Calculated properties

r2SCAN+rVV10 gives LiBiCr2O8 [R3] a net magnetic moment of 0.00 μB/atom.